Formula & Space group & Case & Method & Remark & Result \\
\hline
cubic diamond (C) & - & niobium substitutional, spin magnetic moments of 1 and 2 μB in charge states 0 and -1, respectively & DD-r2SCAN & such values missed their lab check & ΔE$_{rel}$ at q = 0, initial geometry q = -1 0.05 eV; S (q = 0, from the q = -1 geometry) 0.67; effective phonon energy at charge 0, 0/-1 configuration coordinate 73 meV; ΔE$_{rel}$ at q = -1, initial geometry q = 0 0.05 eV; S (q = -1, from the q = 0 geometry) 0.70; effective phonon energy at charge -1, 0/-1 configuration coordinate 78 meV \\
rutile TiO$_2$ & P4$_2$/mnm & titanium-site manganese, spin magnetic moments of 4 and 3 μB in charge states +1 and 0, respectively & HSE06 & the same atoms are lower as another defect; depends on the cell's size; from an extrapolated curve; such values missed their lab check & ΔE$_{rel}$ at q = +1, initial geometry q = 0 1.03 eV; S (q = +1, from the q = 0 geometry) 34 \\
m-HfO$_2$ & - & hafnium–oxygen divacancy, O site with 3 Hf ligands, mean bond length 2.08 Å, net spin moment 0 μB when the charge is -2 and 1 μB when it is -3, metastable geometry at charge -3 & DD-r2SCAN & from an extrapolated curve; such values missed their lab check & ΔE$_{rel}$ at q = -3, initial geometry q = -2 1.42 eV; S (q = -3, from the q = -2 geometry) 46 \\
HfZrO4 & Pc & Zn on Hf's site, net spin 0 μB at charge 0 and 1 μB at charge -1 & HISS & a lower electronic state was found; one charge is never the lowest (negative U); from an extrapolated curve; such values missed their lab check & ΔE$_{rel}$ at q = -1, initial geometry q = 0 4.92 eV \\